First-principles data

La2Ni5C3 (110) in P4/mbm, top layer a half layer of Ni, then C by r2SCAN meta-GGA -> vacuum work function 3.22 eV
cadmium silicon diphosphide in I-42d, Ce-on-Cd substitution, in the growth that favours it most by r²SCAN with HSE06 band edges -> E_form at the VBM (q = +2) 0.86 eV, E_form at the VBM (q = +1) 0.74 eV, E_form at the VBM (q = 0) 2.67 eV, E_form at the VBM (q = -1) 4.93 eV, E_form at the VBM (q = -2) 7.31 eV
CdGeAsP (001) in Cc, top layer a half layer of AsP, then CdGe, from the bulk band edges by r2SCAN meta-GGA -> electron affinity χ 4.57 eV
NiAs-type TiAs in P63/mmc, neutral Ti vacancy, Ti-rich by r2SCAN meta-GGA -> formation energy before geometry optimization 2.44 eV, Δμ_tot 0.0 Bohr magnetons
antimony dioxide (011) in Pnna, top layer 0.5 O (out of 2 O), then a half layer of Sb, 1.5 O (out of 2 O) and Sb by r2SCAN meta-GGA -> energy of occupied surface states above the valence band maximum 0.40 eV, scalar surface stress ½ Tr f (positive if tensile) -0.6 N/m
HgIn4As4Se in R3m, Se-site vacancy, in the growth that favours it most by r²SCAN+rVV10 with HSE06 band edges (remark: further charges may be stable) -> defect formation enthalpy with the Fermi energy at midgap 1.18 eV
BaSrZn2O2Se2 in P3m1, Li-on-Zn substitution, site 1c at 2/3 1/3 0.77, in the growth that favours it most by r²SCAN with HSE06 band edges (remark: further charges may be stable) -> E_form at the VBM (q = 0) 1.14 eV, E_form at the VBM (q = -1) 1.81 eV
L12 Ni3Pt in Pm-3m, dilute Pd solute by r2SCAN meta-GGA (remark: it replaces Pt) -> ΔH_soln (at solute saturation) 0.06 eV, solute-induced volume change 0.1 Å³ per solute atom, impurity moment μ_imp 0.3 Bohr magnetons